Calculated properties

1. Cr2OSeI2 [Pmm2, orthorhombic]: r²SCAN+rVV10 density of states within about 0.2 eV of the Fermi energy 0.299 states/eV per atom, spin polarization P close to the Fermi level 90.35 %, largest local magnetic moment (spin contribution) 3.228 μ_B
2. hcp Ni: DFT (LDA) density of states within about 0.2 eV of the Fermi energy 1.901 states/eV per atom, spin polarization P close to the Fermi level -82.93 %, largest local magnetic moment (spin contribution) 0.624 μ_B, total energy with respect to the face-centered cubic phase 24.16 meV atom⁻¹; vs measured: Ni (fcc, Fm-3m): ordered moment 0.6 μB (for Ni, 0 K, neutron diffraction)
3. FeCoPd [P3m1]: revTPSS density of states within about 0.2 eV of the Fermi energy 1.103 states/eV per atom, mean Fermi speed 2.587 10⁵ m/s, spin polarization P close to the Fermi level -72.43 %, largest local magnetic moment (spin contribution) 2.769 μ_B
4. CoNiSnSi [P4mm, tetragonal], biaxially strained by -1% in the (001) plane: AM05 (remark: doubtful) density of states within about 0.2 eV of the Fermi energy 0.550 states/eV per atom
5. alpha-Zr [P63/mmc], -3.6% biaxial strain in the (0001) plane: DFT (r2SCAN) density of states within about 0.2 eV of the Fermi energy 0.889 states/eV per atom, mean Fermi speed 3.610 10⁵ m/s, strain energy E_s 32.97 meV atom⁻¹, average in-plane stress (tensile positive) -5.994 GPa
6. ordered CoP0.5As0.5 [Pmc2_1, orthorhombic], biaxially strained by -2.4% in the (001) plane: DFT (PBEsol) density of states within about 0.2 eV of the Fermi energy 0.474 states/eV per atom, average in-plane stress (tensile positive) -7.772 GPa
7. Co2NiSi6 [I4/mmm, tetragonal], biaxially strained by -0.8% in the (110) plane: DFT (PBEsol) density of states within about 0.2 eV of the Fermi energy 0.254 states/eV per atom
8. Mn3FeP4 [Pm], +1.5% biaxial strain in the (010) plane: AM05 density of states within about 0.2 eV of the Fermi energy 0.830 states/eV per atom, spin polarization P close to the Fermi level -36.92 %, largest local magnetic moment (spin contribution) 1.337 μ_B
9. Cr3Fe3Bi2 [P-6m2]: DFT (PBE) density of states within about 0.2 eV of the Fermi energy 0.942 states/eV per atom, spin polarization P close to the Fermi level -15.50 %, largest local magnetic moment (spin contribution) 2.396 μ_B
10. NaZnO4 [P2/m], -0.75% uniaxial strain along [010]: DFT (PBEsol) density of states within about 0.2 eV of the Fermi energy 0.727 states/eV per atom, strain energy E_s 0.119 meV atom⁻¹, applied uniaxial stress (σ > 0 for tension) -0.556 GPa
11. Ru3Ga4 [C2/m], +1% biaxial strain in the (100) plane, other dimensions held: DFT (r2SCAN) density of states within about 0.2 eV of the Fermi energy 0.718 states/eV per atom
12. CoPtNi2 [Cmmm, orthorhombic]: WC density of states within about 0.2 eV of the Fermi energy 1.360 states/eV per atom, mean Fermi speed 2.532 10⁵ m/s, spin polarization P close to the Fermi level -70.22 %, largest local magnetic moment (spin contribution) 1.845 μ_B